the AgIBr2(1 0 0) surface (space group C2/m, No. 12) (film thickness 14.7 Å) was studied in sX-LDA, where its theoretical smallest direct gap equals 1.194 eV.